Simulation summary

At the DFT-PBEsol level, La3Cu (Imm2) shows a bulk modulus of 37 GPa.